LaYSc2O6 in P4/mmm, tetragonal | PW91 (remark: doubtful: it includes the strain energy of another functional's geometry) | formation energy from the elements: -3.25 eV per atom
AuGaSSe in R3m, rhombohedral, on the lattice of AuSbSSe | PBE+D4 | density of states within about 0.2 eV of the Fermi energy: 0.372 states/eV per atom | mean Fermi speed: 4.438 10⁵ m/s
Ta2Nb4AsP5 in Cm, monoclinic, -1% uniaxial strain along [010] | DFT (r2SCAN) | distance from tantalum to the furthest atom in its first coordination sphere: 2.605 Å | mean strain normal to the load axis: 0.331 %
Al2Ga4P3As3 in P1, triclinic | DFT (r2SCAN) | a-axis length: 6.815 Å | b lattice parameter: 6.815 Å | c lattice constant: 6.818 Å | mass per unit volume: 4.178 g/cm^3 | mean nearest-neighbour (NN) spacing: 2.388 Å | minimum first-shell coordination distance d_min of As: 2.426 Å